the reaction CF3C(O)2CHC(CF3)O* → hfac* + O* on Ru(0001), hfac: hexafluoroacetylacetonate
functional: RPBE//rev-vdW-DF2
activation barrier relative to the adsorbed reactant: 0.30 eV

reaction of adsorbed Mo(NH)Br to form adsorbed Mo(HBr)N at the molybdenum/nitrogen-terminated (001) face of beta-phase Mo2N
functional: optB88-vdW//rev-vdW-DF2
remark: the same calculation in rev-vdW-DF2 missed its lab check; a lower path, on which other bonds change too, may exist; only an estimate, as no saddle converged
activation barrier relative to the adsorbed reactant: 2.70 eV

reaction Cu(hfac)(vtms)* → Cu(CF3C(O)CC(CF3)O)(vtms)* + H* on Al-terminated θ-CuAl2(001) precovered with 15.9 Al per nm², 1.83 nm² cell, hfac: hexafluoroacetylacetonate, vtms: vinyltrimethylsilane, SiC5H12
functional: rev-vdW-DF2
remark: this method missed its lab check on clean surfaces' barriers; the surface itself rearranges; a bond is so stretched that an adsorbate may be little more than its pieces; an adsorbed state may be short-lived; it may split as it lands; the barrier may be far too high, as the path may not begin at the reactant's lowest pose
activation barrier relative to the adsorbed reactant: 2.58 eV

splitting of surface-bound NH into hydrogen and nitrogen adatoms on the (111) face of iridium already carrying 5.8 NH per square nanometer, cell cross-section 1.03 nm^2
functional: rev-vdW-DF2
remark: this method missed its lab check on clean surfaces' barriers; the layer rearranges into a higher form than its reference, and a lower one may exist
activation barrier relative to the adsorbed reactant: 0.96 eV
reverse Ea relative to isolated adsorbed products: 0.96 eV
ΔETS relative to the clean surface (gas-phase reference for both): 0.65 eV

cyclo[CH(SiH3)CHCHCHCH](ads) → C5H5(ads) + SiH3(ads) over Co/Si-terminated CoSi (100)
functional: RPBE//rev-vdW-DF2
remark: it probably has a faster way to split
activation barrier relative to the adsorbed reactant: 0.72 eV
TS energy vs. gas-phase reactant: 0.00 eV

CHCHCHCHCHC* dissociation to CHCHCCHCHC* + H* at the (111) surface of nickel
functional: RPBE//rev-vdW-DF2
activation barrier relative to the adsorbed reactant: 0.70 eV

the reaction TiH(NH)* → Ti(NH)* + H* on N/Ti-terminated TiN(100)
functional: optB88-vdW//rev-vdW-DF2
remark: the same calculation in rev-vdW-DF2 missed its lab check
activation barrier relative to the adsorbed reactant: 1.52 eV

reaction Rh(acac)(CO)2* → Rh(CH3C(O)CHC(CH2)O)(CO)2* + H* on Rh(111) precovered with 10.2 Si per nm², 1.57 nm² cell, acac: acetylacetonate
functional: rev-vdW-DF2
remark: this method missed its lab check on clean surfaces' barriers
activation barrier relative to the adsorbed reactant: 1.05 eV
TS energy vs. gas-phase reactant: -1.94 eV

loss of a C atom from CCCC* to the Si-terminated TaSi2(10-12) surface, leaving CCC* + C*
functional: r²SCAN+rVV10//rev-vdW-DF2
remark: the same calculation in rev-vdW-DF2 missed its lab check; the surface itself rearranges
activation barrier relative to the adsorbed reactant: 1.78 eV

the reaction CH2NH2* → CH2* + NH2* on Ru/Si-terminated CsCl-type RuSi(110)
functional: rev-vdW-DF2
remark: this method missed its lab check; the barrier may be too low, as DFT didn't follow the whole path
activation barrier relative to the adsorbed reactant: 1.31 eV

the reaction CH3CHCH2* → CH2CHCH2* + H* on Si-terminated CoSi2(111)
functional: r²SCAN+rVV10//rev-vdW-DF2
remark: the same calculation in rev-vdW-DF2 missed its lab check
activation barrier relative to the adsorbed reactant: 0.81 eV
TS energy vs. gas-phase reactant: -0.14 eV

the reaction ZnBr* → Zn* + Br* on Mo(110)
functional: RPBE//rev-vdW-DF2
activation barrier relative to the adsorbed reactant: 0.05 eV

CH3CH2CH2CH* → CH3CH2CH2C* + H* on the Si-terminated NbSi2(10-12) surface
functional: optB88-vdW//rev-vdW-DF2
remark: the same calculation in rev-vdW-DF2 missed its lab check
activation barrier relative to the adsorbed reactant: 0.54 eV

elementary step *SiH2I2 → *SiH2I + *I on the Si/Ti-terminated (131) facet of TiSi2 (C54 structure, a < b < c)
functional: r²SCAN+rVV10//rev-vdW-DF2
remark: the same calculation in rev-vdW-DF2 missed its lab check; an adsorbate has partly split; it probably has a faster way to split
activation barrier relative to the adsorbed reactant: 0.04 eV

CNH* dissociation into NH* and C* on Co(0001)
functional: r²SCAN+rVV10//rev-vdW-DF2
remark: the same calculation in rev-vdW-DF2 missed its lab check
activation barrier relative to the adsorbed reactant: 1.30 eV

elementary step CH3C(CH2)(CH3)N* + * → CH3C(CH2)CH3* + N* on tetragonal WSi2(112) with Si termination
functional: optB88-vdW//rev-vdW-DF2
remark: the same calculation in rev-vdW-DF2 missed its lab check
activation barrier relative to the adsorbed reactant: 0.65 eV